Calculated properties

Calculations on cubic Cs2PdF6 (Fm-3m) with r2SCAN+rVV10 yield a theoretical density of 4.63 g/cm3, an energy above the convex hull of competing phases of -64 meV per atom and an energy of cohesion of 3.65 eV/atom.